{"compound": "bare Ru(0001)", "system": "surface Ru atom (bonded to 9 Ru, and to Cl and Mo of the adsorbate; 0.1 Å above the adsorbate-free surface's top heavy atom; one of 2 alike) beside intact adsorbed MoCl5, coverage 0.99 per nm²", "method": "r2SCAN+rVV10", "shortest bond length Ru-Ru [Å]": 2.63, "longest bond length Ru-Ru [Å]": 2.77, "bond length Ru-Cl (to the adsorbate) [Å]": 2.39, "bond length Ru-Mo (to the adsorbate) [Å]": 2.90}